Simulation summary

Calculations on an Au substitutional on Cu (AuCu) (site 3 of 4) in rhombohedral NiCu₃ [R3̄m] (4.17% Au substitution) with MS-B86bl (remark: doubtful: differences from other cells or methods may come from unequal k-meshes, smearings or other settings) yield a D(E) averaged from about 0.4 eV below to about 0.4 eV above E_F of 0.638 states/eV per atom. With TASK, we obtain for Fe substituting for V in VRh3 [Pm-3m] (1 in 8) a D(E) averaged from about 0.4 eV below to about 0.4 eV above E_F of 0.690 states/eV per atom, a spin polarisation in the vicinity of the Fermi level of 6.72 %, a total spin magnetic moment of the cell of 4.913 μ_B and a highest spin moment of any atom of 3.569 μ_B. Calculations on cubic Mg₆Sb₂N [Fm3̄m] with HSE yield a D(E) averaged from about 0.4 eV below to about 0.4 eV above E_F of 0.374 states/eV per atom. Calculations on a neutral vacant Sr site (VSr) (site 2 of 2) in trigonal Sr₃ScTi₂O₉ [P3̄m1] (30-site supercell) with EV93 yield a D(E) averaged from about 0.4 eV below to about 0.4 eV above E_F of 0.634 states/eV per atom. With r²SCAN, we obtain for a neutral vacant S site (VS) (site 2 of 3) in monoclinic NbW₂S₃Te₃ [Cm] (27-site supercell) a D(E) averaged from about 0.4 eV below to about 0.4 eV above E_F of 0.372 states/eV per atom. Calculations on a P substitutional on As (PAs) in tetragonal BaPt₂As₂ [I4/mmm] (1-in-10 replacement) with mBEEF yield a D(E) averaged from about 0.4 eV below to about 0.4 eV above E_F of 0.437 states/eV per atom. Calculations on Pd substituting for Rh in Mg5RhAg [P4/mmm] (1 in 4) with optB86b-vdW yield a D(E) averaged from about 0.4 eV below to about 0.4 eV above E_F of 0.416 states/eV per atom. With r²SCAN, we obtain for a neutral vanadium-on-Mn antisite defect in tetragonal V₅MnSi₂ [P4̄m2] (32-site supercell) a D(E) averaged from about 0.4 eV below to about 0.4 eV above E_F of 0.935 states/eV per atom. Calculations on a Sc substitutional on Ru (ScRu) in pyrite-type RuO₂ (1-in-8 replacement) with r²SCAN yield a D(E) averaged from about 0.4 eV below to about 0.4 eV above E_F of 0.547 states/eV per atom. With HSE, we obtain for tetragonal La₂FeAlC [P4/mmm] a D(E) averaged from about 0.4 eV below to about 0.4 eV above E_F of 0.564 states/eV per atom, a spin polarisation in the vicinity of the Fermi level of 17.63 % and a highest spin moment of any atom of 2.869 μ_B. Calculations on an Al substitutional on Ga (AlGa) in tetragonal Ta₄GaP [P4/mcc] (1-in-4 replacement) with SOGGA yield a D(E) averaged from about 0.4 eV below to about 0.4 eV above E_F of 0.540 states/eV per atom. With BEEF-vdW, we obtain for Sc substituting for Hf in HfIrCu4 [F-43m] (1 in 4) a D(E) averaged from about 0.4 eV below to about 0.4 eV above E_F of 0.647 states/eV per atom. Calculations on Cl substituting for O (site 2 of 4) in IrBi3O7 [Cmcm] (1 in 28) with HSE yield a D(E) averaged from about 0.4 eV below to about 0.4 eV above E_F of 0.236 states/eV per atom. With LDA, we obtain for an As substitutional on Nb (AsNb) in D022 NbAl₃ (20% As substitution) a D(E) averaged from about 0.4 eV below to about 0.4 eV above E_F of 0.257 states/eV per atom. With HSE, we obtain for a Co substitutional on Au (CoAu) in monoclinic TiAu₄ [C2/m] (1-in-24 replacement) a D(E) averaged from about 0.4 eV below to about 0.4 eV above E_F of 0.233 states/eV per atom. With TASK, we obtain for a vanadium substitutional on Nb in cubic Nb₃Au [Pm3̄n] (16.7% V substitution) a D(E) averaged from about 0.4 eV below to about 0.4 eV above E_F of 0.886 states/eV per atom, a spin polarisation in the vicinity of the Fermi level of 21.15 %, a total spin magnetic moment of the cell of 2.407 μ_B and a highest spin moment of any atom of 2.075 μ_B. Calculations on cubic Fe₅AgGe₂ [Pn3̄m] (two solute atoms far from each other) with optB86b-vdW yield a D(E) averaged from about 0.4 eV below to about 0.4 eV above E_F of 0.800 states/eV per atom, a spin polarisation in the vicinity of the Fermi level of -36.23 %, a total spin magnetic moment of the cell of 21.68 μ_B and a highest spin moment of any atom of 2.574 μ_B. With WC, we obtain for cubic TaAlCu₄ [F4̄3m] a D(E) averaged from about 0.4 eV below to about 0.4 eV above E_F of 0.704 states/eV per atom. Calculations on a neutral Ru-on-Hf antisite (site 2 of 3) in Hf5TaRu6 [Immm] (24-atom cell) with HSE yield a D(E) averaged from about 0.4 eV below to about 0.4 eV above E_F of 0.348 states/eV per atom. With r²SCAN, we obtain for a Pd substitutional on Co (PdCo) in rhombohedral La₆IrCo [R3̄] (1-in-4 replacement) a D(E) averaged from about 0.4 eV below to about 0.4 eV above E_F of 1.097 states/eV per atom. With TASK, we obtain for a Ta substitutional on Pt (TaPt) in 1T-PtTe₂ (1-in-9 replacement) a D(E) averaged from about 0.4 eV below to about 0.4 eV above E_F of 0.378 states/eV per atom. Calculations on a Zr substitutional on Ta (ZrTa) (6-fold site) in hexagonal Ta₃ZnC₂ [P6₃/mmc] (1-in-24 replacement) with HSE yield a D(E) averaged from about 0.4 eV below to about 0.4 eV above E_F of 0.299 states/eV per atom. Calculations on a neutral Ga vacancy (site 3 of 3) in RhCo4Ga5 [P4/mmm] (40-atom cell) with GGA-PBEsol yield a D(E) averaged from about 0.4 eV below to about 0.4 eV above E_F of 0.512 states/eV per atom, a spin polarisation in the vicinity of the Fermi level of 0.98 % and a highest spin moment of any atom of 0.164 μ_B. Calculations on orthorhombic Y₅Co₂Pt [Fmmm] with optPBE-vdW yield a D(E) averaged from about 0.4 eV below to about 0.4 eV above E_F of 0.931 states/eV per atom.